2×1-reconstructed (100) face of silicon with one hydrogen atom chemisorbed on every dimer atom, cell's unreacted Si-H bonds (7, held in place) around the step Si-H* + HfCl4 → Si-Cl* + HfHCl3, computational cell 1.2 nm² in area
functional: PBEsol Born charges
remark: not checked against measurements; rough, from few k-points
summed IR stretch intensity (before the step, E ⊥ surface): 95 km/mol

α-cristobalite SiO2(101) with 4.9 single silanols per nm², cell's unreacted O-H bonds (5, held in place) around the step O-HfCl3* + H2S → O-HfCl2(SH)* + HCl (earlier: HfCl4 binds at O-H and loses Cl as HCl), 1.6 nm² cell
functional: PBEsol Born charges
remark: not checked against measurements; rough, from few k-points
summed IR stretch intensity (before the step, E ⊥ surface): 158 km/mol